| Formula | Space group | System | Method | Remark | Result |
|---|---|---|---|---|---|
| MgCuAs | P4/nmm, tetragonal | point defect V(As) | r²SCAN with HSE06 band edges | further charges may be stable | transition level above valence band (+1/0) 0.22 eV; transition level below conduction band (+1/0) 0.01 eV |
| CaSc2O4 | Cmcm | Ca vacancy, in the growth that favours it most | r²SCAN with HSE06 band edges | - | formation energy with Fermi level in mid gap 1.43 eV |